Computed values

HSE run on TiRuP [P-62m], (10-10) surface, 5.4 Å film (remark: doubtful: it includes the strain energy of another functional's geometry) finished: surface energy = 2.73 J/m²
r²SCAN run on PdIn2 [Fm-3m], (111) surface, 7.3 Å film finished: mean distance to the nearest neighbour = 2.753 Å, distance between the film's outermost nuclei = 5.398 Å, shortest distance between two atoms = 2.746 Å
GGA-PBEsol run on Y2ZnO4 [C2/m], Hf substituting for Y (site 2 of 2), substitution level 1/8 finished: net spin moment of the cell = 0.971 μB, largest spin moment on one atom = 0.048 μB
TASK run on Y6Ru5Ag(0 0 1) slab [Immm], slab thickness = 21.5 Å finished: work function = 3.14 eV
AM05 run on Sn3Si4C3 [P1], neutral interstitial O, 30-atom cell, μi = μi(pure element) (remark: doubtful: it includes the strain energy of another functional's geometry) finished: formation energy = -2.50 eV
r²SCAN run on Ca2Cu3ZnGe4 [P-4m2], neutral vacancy on the Cu sublattice (5-fold site), 30-site supercell finished: mean outward shift of the defect site's first shell of neighbours = -0.086 Å, largest shift of a host atom = 0.110 Å
HSE run on Sn4SbAs2(1 0 1) slab [I-42m], slab thickness = 15.7 Å finished: work function = 4.29 eV
optB88-vdW run on ScNi2Zn10 [P-1], neutral vacancy on the Zn sublattice (site 5 of 6), 26-site supercell finished: density of states within about 0.4 eV of the Fermi level = 0.442 states/eV per atom
HSE run on Al3PAs2 [P63mc], Ge substituting for As (site 1 of 2), 1 in 16 (remark: doubtful) finished: net spin moment of the cell = 0.000 μB, largest spin moment on one atom = 0.000 μB
r²SCAN run on LaCu2GaSn(1 0 0) slab [P4/nmm], slab thickness = 4.4 Å (remark: doubtful: the cells may differ in a second way, such as a distortion that only some of them made, so their differences needn't come from the stated change) finished: surface energy = 1.17 J/m²
PBEsol+SOC run on MnIr2Al4 [R-3m], (0001) surface, 6.7 Å film finished: density of states within about 0.2 eV of the Fermi level = 0.608 states/eV per atom, largest spin moment on one atom = 3.061 μB, largest orbital moment on one atom, in size = 0.035 μB
r²SCAN+SOC run on Y6As2PTe3 [P-1], Cl substituting for Te (site 2 of 2), substitution level 1/9 finished: density of states within about 0.4 eV of the Fermi level = 0.353 states/eV per atom
HSE run on CdHg3S2Te2(11-20) slab [R3m], slab thickness = 8.7 Å finished: calculated smallest direct gap = 1.608 eV
r²SCAN+rVV10 run on ScIrO4 [P2_1/c] finished: volume = 11.0 Å³ per atom
r²SCAN+SOC run on Mg2ScPd2(10-11) slab [P-3m1], slab thickness = 12.7 Å finished: density of states within about 0.2 eV of the Fermi level = 0.551 states/eV per atom
HSE run on In4GaAlN6 [P3], neutral vacancy on the N sublattice (next to 1 Al and 3 In), 36-site supercell finished: calculated widest gap near the Fermi level = 2.086 eV, calculated gap between filled and empty levels = 0.000 eV
HSE run on Cu3In2(0001) slab [P-3m1], slab thickness = 21.5 Å (remark: doubtful) finished: density of states within about 0.2 eV of the Fermi level = 0.243 states/eV per atom
r²SCAN run on BaIr2O6 [P-31m], neutral vacancy on the Ir sublattice, 27-atom cell, μi = μi(pure element) (remark: doubtful) finished: formation energy = 4.46 eV
GGA-PBEsol run on Ti2Au2C [R-3m] finished: density of states within about 0.2 eV of the Fermi level = 0.469 states/eV per atom
MS-PBEl run on PtSi(1 0 1) slab [I4/mcm], slab thickness = 8.0 Å finished: density of states within about 0.2 eV of the Fermi level = 0.467 states/eV per atom
r²SCAN+D3(BJ)-ATM run on ScCuOS(1 0 0) slab [P4/nmm], slab thickness = 7.2 Å (remark: doubtful: the cells may differ in a second way, such as a distortion that only some of them made, so their differences needn't come from the stated change) finished: ionization potential = 4.10 eV
MGGAC run on AlB2-type CrB2 [P6/mmm], Lu substituting for Cr, 1 in 8 finished: density of states within about 0.4 eV of the Fermi level = 0.293 states/eV per atom, spin polarisation near the Fermi level = 45.13 %, net spin moment of the cell = 14.45 μB, largest spin moment on one atom = 2.297 μB
HSE06@PBE run on ordered CdSe0.5S0.5 [P-4m2] finished: calculated band gap = 1.65 eV
HSE run on Zn2HfO4 [Imma], Sb substituting for Zn (4-fold site), substitution level 1/8 (remark: doubtful: it includes the strain energy of another functional's geometry) finished: substitution energy = 3.76 eV
r²SCAN run on AuCu [I41/amd], (110) surface, 12.0 Å film finished: density of states within about 0.2 eV of the Fermi level = 0.269 states/eV per atom
GGA-PBEsol run on HfMoN(1 0 1) slab [P4/nmm], slab thickness = 8.8 Å finished: density of states within about 0.2 eV of the Fermi level = 0.649 states/eV per atom
r²SCAN run on MoIr2, (001) film, about 11 Å thick ({0001} on the underlying hexagonal axes), with Ni for the outermost Ir finished: work function = 4.59 eV
HSE run on Cs2Pt2NiSe4 [Fmmm], neutral Cu interstitial, 36-atom cell finished: calculated widest gap near the Fermi level = 1.419 eV, calculated gap between filled and empty levels = 0.000 eV
HSE run on Pd3CuZn [Cmcm], (110) surface, 7.9 Å film (remark: doubtful) finished: density of states within about 0.2 eV of the Fermi level = 0.188 states/eV per atom
r²SCAN+D3(BJ)-ATM run on ZrTiSi2O8 [Cm], Hf substituting for Ti, substitution level 1/4 finished: calculated widest gap near the Fermi level = 3.537 eV, calculated gap between filled and empty levels = 3.537 eV
HISS run on Sr2Ir3AgGa4 [P-4m2], neutral Ir vacancy (4-fold site), 30-atom cell finished: density of states within about 0.4 eV of the Fermi level = 0.387 states/eV per atom
GGA-PBEsol run on A15 Mo3Ge, Fe substituting for Ge, substitution level 1/8 finished: substitution energy = 1.02 eV